AgCu2 intermetallic (I4/mmm, tetragonal), (101) surface, 10.6-Å-thick slab | EAM (force field) | surface formation energy 1.2 J m⁻²
Sr3Nb4O12 (Im-3), W substituting for Nb, 1 in 8 | DFT (PBEsol) | substitution energy 2.0 eV
rhodium tantalum oxide RhTaO4 (P2/c, monoclinic) | DSH | calculated largest energy gap near the Fermi level 3.038 eV | calculated electronic gap between occupied and empty levels 3.038 eV
Ti2MoPd intermetallic (Fm-3m, cubic), (110) surface, 11.0-Å-thick slab | DFT (r2SCAN) | surface formation energy 2.4 J m⁻²
Hf2FeCu intermetallic (Fm-3m, cubic) | hybrid DFT (HSE06) | calculated electronic band gap 0.0 eV
magnesium lead tin sulfide MgPbSnS3 (P3m1, trigonal), neutral Pb vacancy defect (VPb), 24-atom supercell | hybrid DFT (HSE06) | mean radial displacement of the defect's first coordination shell (positive outward) 0.212 Å | greatest distance moved by any host atom 0.326 Å
Ta2Co3Al3 (P-4m2), Pt substituting for Co (next to 4 Al, 4 Co and 4 Ta), 1 in 12 | DFT (r2SCAN) (remark: doubtful: it includes the strain energy of another functional's geometry) | substitution energy -1.4 eV
Cd6SSe4Te (C2, monoclinic) | SCAN+rVV10 (remark: doubtful: it includes the strain energy of another functional's geometry) | ΔE_f -0.6 eV atom⁻¹
CrFe2Al intermetallic (P4/mmm, tetragonal), neutral Al on the Cr site (AlCr), 32-atom supercell | r2SCAN+rVV10 (remark: doubtful: the cells may be in different spin or electronic states, so their differences needn't come from the stated change) | N(E) within ~0.4 eV of E_F 0.624 states/eV per atom | near-E_F spin polarization 56.06 % | net μ_spin per cell 5.984 μ_B | maximum site-projected spin moment 0.904 μ_B
Ba3Sr intermetallic (C2/m, monoclinic), (100) surface, 15.3-Å-thick slab | SCAN+rVV10 | E_vac − E_F 2.4 eV
iridium platinum silicide IrPtSi (F-43m, cubic), neutral Pt vacancy defect (VPt), 48-atom supercell | DFT (r2SCAN) | mean radial displacement of the defect's first coordination shell (positive outward) -0.137 Å | greatest distance moved by any host atom 0.137 Å
LaCuZnGa2 intermetallic (I-4m2, tetragonal), Co atom occupying a Cu lattice site (CoCu), site fraction 1/5 | DFT (PBEsol) | N(E) within ~0.4 eV of E_F 0.531 states/eV per atom | near-E_F spin polarization -6.83 % | net μ_spin per cell 1.019 μ_B | maximum site-projected spin moment 0.906 μ_B
AuAgCuIn (P3m1), (11-20) surface, 4.5 Å film | r2SCAN+SOC (remark: doubtful) | N(E) within ~0.2 eV of E_F 0.368 states/eV per atom
cesium thallium niobium telluride CsTl2NbTe4 (I-42m, tetragonal), (001) surface, 13.5-Å-thick slab | DFT-LDA (remark: doubtful: it includes the strain energy of another functional's geometry) | surface formation energy 0.2 J m⁻²
Ta5Mo intermetallic (P-3m1, trigonal) | DFT (r2SCAN) | N(E) within ~0.2 eV of E_F 1.056 states/eV per atom
Sc8TiC6 (P1), close pair | hybrid DFT (HSE06) | N(E) within ~0.4 eV of E_F 0.514 states/eV per atom